DFT results

| formula | system | theory | remark | result |
|---|---|---|---|---|
| reaction Al(iPr-amd)(CH3)2* → Al(iPr-amd)(CH3)* + CH3* on Al/Cu-terminated θ-CuAl2(101) | iPr-amd: N,N'-diisopropylacetamidinate | optB88-vdW//rev-vdW-DF2 | the same calculation in rev-vdW-DF2 missed its lab check; an earlier saddle may be higher; no saddle was found on the path | peak energy of the proposed reaction pathway with respect to the adsorbed reactant 0.34 eV; peak energy of the proposed reaction pathway with respect to the gaseous reactant -0.81 eV |
| reaction Ni(CH3NC(CH3)NCH2)* → Ni* + CH3NC(CH3)NCH2* on Ni/Si-terminated NiSi(010) (axes b < a < c) | - | r2SCAN+rVV10//rev-vdW-DF2 | the same calculation in rev-vdW-DF2 missed its lab check; the barrier may be far too high, as the top wasn't joined to the reactant; no saddle, as the path falls straight to the products | peak energy of the proposed reaction pathway with respect to the adsorbed reactant 0.40 eV |